First-principles data

Si(100)-2×1 surface saturated with H–Si–Si–NH2 dimers, all oriented the same way within a row, surface Si atom (bonded to N and 2 Si, and to C of the adsorbate; 1.5 Å below the adsorbate-free surface's top heavy atom) beside reacted C2H4 (inserted into a surface Si-Si bond), surface coverage 0.85 nm⁻² / r2SCAN ΔSCF on r2SCAN+rVV10 geometries (remark: other products may be lower) / core-level Si 2p3/2 binding energy (from the vacuum level of the adsorbate-free surface, calibrated to one measured line): 104.10 eV / core-level Si 2p3/2 binding-energy shift (relative to the substrate's own line): 0.85 eV / initial-state part of the Si 2p3/2 shift (relative to the substrate's own line): 0.29 eV / final-state (screening) part of the Si 2p3/2 shift (relative to the substrate's own line): 0.56 eV
CoSi2(111) (bare, Si-Co-Si termination), surface Si atom (bonded to 3 Co and Si, and to N of the adsorbate; 0.1 Å above the adsorbate-free surface's top heavy atom) beside intact adsorbed Al(NMe2)3, surface coverage 0.91 nm⁻² / r2SCAN ΔSCF on r2SCAN+rVV10 geometries (remark: its lab check passed, but had no case like this) / core-level Si 2p3/2 binding energy (from the Fermi level, calibrated to one measured line): 99.47 eV / core-level Si 2p3/2 binding-energy shift (relative to the substrate's own line): 0.08 eV / initial-state part of the Si 2p3/2 shift (relative to the substrate's own line): 0.09 eV / final-state (screening) part of the Si 2p3/2 shift (relative to the substrate's own line): -0.01 eV
beta-Si3N4 (0001) (clean surface), surface Si atom (bonded to 3 N, and to F of the adsorbate; 0.2 Å below the adsorbate-free surface's top heavy atom; Si-N 1.68 to 1.75 Å, Si-adsorbate F 1.57 Å; one of 3 alike) beside reacted SF6 (split into F2S (on N) and 4 × F (on Si)), surface coverage 0.67 nm⁻² / PBEsol ΔSCF on r2SCAN+rVV10 geometries (remark: its lab check passed, but had no case like this; the surface is metastable, as it has a lower form; other products may be lower) / core-level Si 2p3/2 binding energy (from the vacuum level of the adsorbate-free surface, calibrated to one measured line): 107.25 eV / core-level Si 2p3/2 binding-energy shift (relative to the substrate's own line): 0.52 eV
(100)-oriented Si0.5Ge0.5 in the 2×1 dimer reconstruction with one chemisorbed Cl at every dimer atom, surface Si atom (bonded to Si and 2 Ge, and to C of the adsorbate; 2.0 Å below the adsorbate-free surface's top heavy atom) beside reacted AlEt3 (split into C4H10AlCl (with Cl from the slab, with no bond to the surface) and C2H5 (on Si)), surface coverage 0.82 nm⁻² / r2SCAN ΔSCF on r2SCAN+rVV10 geometries (remark: its lab check passed, but had no case like this; one random arrangement of the alloy; other products may be lower) / core-level Si 2p3/2 binding energy (from the vacuum level of the adsorbate-free surface, calibrated to one measured line): 105.33 eV / core-level Si 2p3/2 binding-energy shift (relative to the substrate's own line): 0.02 eV / initial-state part of the Si 2p3/2 shift (relative to the substrate's own line): -0.19 eV / final-state (screening) part of the Si 2p3/2 shift (relative to the substrate's own line): 0.21 eV
α-cristobalite SiO2(101) slab with single (Q3) silanols at a coverage of 4.9 nm⁻², Si atom (in C4H13N2OSi; bonded to O and 2 N, and to O of the surface) of the adsorbed product of the step O-SiH(NMe2)2* + H2O2 → O-Si(NMe2)2(OH)* + H2O (earlier: SiH(NMe2)3 binds at O-H and loses NMe2 as HNMe2), surface coverage 0.61 nm⁻² / r2SCAN ΔSCF on r2SCAN+rVV10 geometries (remark: its lab check passed, but had no case like this; the product may have lower forms) / core-level Si 2p3/2 binding energy (from the vacuum level of the adsorbate-free surface, calibrated to one measured line): 107.78 eV / core-level Si 2p3/2 binding-energy shift (relative to the substrate's own line): -0.87 eV / initial-state part of the Si 2p3/2 shift (relative to the substrate's own line): -0.71 eV / final-state (screening) part of the Si 2p3/2 shift (relative to the substrate's own line): -0.16 eV
a-HfO2 (6.7 OH/nm²), Si atom (bonded to 4 Br, and to 2 O of the surface) of intact adsorbed SiBr4, surface coverage 0.84 nm⁻² / PBEsol ΔSCF on r2SCAN+rVV10 geometries (remark: its lab check passed, but had no case like this; one small patch, and a learned potential made the glass; at best metastable, as a reacted form is lower) / core-level Si 2p3/2 binding energy (from the vacuum level of the adsorbate-free surface, calibrated to one measured line): 107.22 eV